DFT results

- V5Pd7 (C2/m): PET-OMat-S (machine-learned potential) (remark: without LO-TO splitting) top optical phonon 244 cm⁻¹
- B2 IrAl (Pm-3m), at 4 GPa: vdW-DF-cx (remark: without LO-TO splitting) top optical phonon 303 cm⁻¹
- Hf3Zr2O10 (R-3m): PET-OMat-S (machine-learned potential) (remark: without LO-TO splitting) top optical phonon 627 cm⁻¹
- NiCdF6 (R-3): PET-OMat-S (machine-learned potential) (remark: without LO-TO splitting) top optical phonon 587 cm⁻¹
- La3Fe2Ge2 (Immm): PET-OMat-S (machine-learned potential) (remark: without LO-TO splitting) top optical phonon 279 cm⁻¹
- CaZnAs (C2/m): PBEsol (remark: without LO-TO splitting) top optical phonon 228 cm⁻¹
- Ga6NP3As2 (Pm): GFN1-xTB (tight binding) (remark: without LO-TO splitting) top optical phonon 379 cm⁻¹
- Mn2Pd4InP (R-3m): MACE-MPA-0 (machine-learned potential) (remark: without LO-TO splitting) top optical phonon 239 cm⁻¹